First-principles data

transition-state theory on rev-vdW-DF2//r2SCAN+rVV10 (no better than guessing on published processes) predicts that the initial uptake of Hf(NO3)4 after the inhibitor (dimethylamino)trimethylsilane (100 Pa; a full layer wherever it stays) on bare W(110) versus amorphous SiO2 with 4.1 OH per nm² (precursor at 10 Pa) (remark: this method missed its lab check on sticking probabilities; first steps on ideal surfaces, not a film's selectivity; one patch of a glass that a learned potential made; the slab has a lower form; this approach missed its lab check on selectivity; uptake on SiO2 may be too high; uptake on W(110) may be too high) has a log10 of the W(110)/SiO2 uptake rate ratio at 150 °C of 25.8 and a log10 of the W(110)/SiO2 uptake rate ratio at 250 °C of 22.0.